First-principles data

Calculations on an O atom (in CHMnO2; bonded to C; accepting an H bond from O) of the adsorbed product of the step O-Mn(EtCp)* + HCOOH → O-Mn(O2CH)* + EtCpH (earlier: Mn(EtCp)2 binds at O-H and loses EtCp as EtCpH) on (101) face of alpha-cristobalite SiO<sub>2</sub> carrying 4.9 hydroxyls per square nanometre as single silanols (surface coverage 0.61 nm⁻²) with r2SCAN+rVV10 (remark: the product may have lower forms) yield a d_O-C of 1.24 Å, an accepted H-bond length (H···acceptor, O donor) of 1.47 Å and a height along the surface normal, measured from the adsorbate-free slab's topmost heavy atom of 2.2 Å.